First-principles data

ordered Ga0.4Al0.6Sb0.2P0.8 (Cm, no. 8) | r2SCAN | heat of formation: -0.55 eV/atom
CoPt2 (I4/mmm, no. 139), (1 0 0) face, 4.0 Å thin film | r2SCAN | net spin moment: 1.09 μB per atom